Computed values

monoclinic Li₂NiO₃ in C2/m by DFT-HSE06 -> calculated E_gap 2.88 eV